| crystal | symmetry | functional | remark | direct absorption onset at α = 1 μm⁻¹ [eV] | calculated absorption onset relative to the band gap [eV] | direct absorption onset at α = 10 μm⁻¹ [eV] | direct absorption coefficient at 589 nm [per μm] | photovoltaic efficiency limit of a 0.5 μm film from direct optical transitions [%] |
|---|---|---|---|---|---|---|---|---|
| C₆H₈Be₂F₆N₄ | C2/c, monoclinic | r²SCAN+rVV10 shifted to the HSE06 gap | - | 5.08 | 0.31 | 5.26 | 0.00 | 0.0 |
| KNaBeCl₄ | P2₁/m, monoclinic | r²SCAN+rVV10 shifted to the HSE06 gap | - | 7.01 | 0.15 | 7.95 | 0.00 | 0.0 |
| NaSCN | Pnma, orthorhombic | r²SCAN shifted to the HSE06 gap | - | 5.68 | 0.33 | 6.04 | 0.00 | 0.0 |
| BiGaO3 | Pmc21 | r²SCAN shifted to the HSE06 gap | - | 3.96 | 0.30 | 4.72 | 0.00 | 0.0 |
| Li₃Nd₂(BO₃)₃ | P2₁/c, monoclinic | r²SCAN shifted to the HSE06 gap | 4f levels left out | 6.58 | 0.11 | 7.54 | 0.00 | 0.0 |
| Li6Br5Cl | C2/m | r²SCAN shifted to the HSE06 gap | - | 6.34 | 0.06 | 6.99 | 0.00 | 0.0 |
| Ba6Zn6HfS14 | I4/mcm | r²SCAN shifted to the HSE06 gap | - | 3.13 | 0.12 | 3.89 | 0.00 | 3.3 |
| ScVO₂Cl₂ | Pmm2, orthorhombic | r²SCAN+U+rVV10 shifted to the HSE06 gap | - | 2.94 | 0.09 | 5.33 | 0.00 | 2.5 |